{"compound": "AlRu3Sc2", "space_group": "Cmmm, no. 65", "system": "(100) surface plane, thickness t = 10.8 Å", "method": "DFT-r2SCAN", "surface energy γ [J/m²]": 2.15}
{"compound": "CV3", "space_group": "Pnma, no. 62", "system": "(010) surface plane, thickness t = 9.8 Å", "method": "DFT-PBEsol", "surface energy γ [J/m²]": 3.45}
{"compound": "GeRh2Zn", "space_group": "Fm-3m, no. 225", "system": "(110) surface plane, thickness t = 10.6 Å", "method": "PET-MAD-S 1.6 (machine-learned potential)", "surface energy γ [J/m²]": 1.39}
{"compound": "Au2SnSrZn", "space_group": "I-4m2, no. 119", "system": "(100) surface plane, thickness t = 8.8 Å", "method": "DFT-r2SCAN", "surface energy γ [J/m²]": 0.79}
{"compound": "Pt4PdZn5", "space_group": "P4/mmm", "system": "(101) surface, 11.2 Å film", "method": "DFT-HSE06", "remark": "doubtful: it includes the strain energy of another functional's geometry", "surface energy γ [J/m²]": 1.77}
{"compound": "Al2AsGaSb2", "space_group": "I-4m2, no. 119", "system": "(100) surface plane, thickness t = 10.6 Å", "method": "DFT-HSE06", "surface energy γ [J/m²]": 0.63}
{"compound": "iron platinum", "space_group": "C2/m, no. 12", "system": "(100) surface plane, thickness t = 4.3 Å", "method": "PBEsol+SOC", "surface energy γ [J/m²]": 2.00}
{"compound": "AgCu2Ni", "space_group": "I4/mmm, no. 139", "system": "(100) surface plane, thickness t = 7.5 Å", "method": "DFT-r2SCAN", "surface energy γ [J/m²]": 1.59}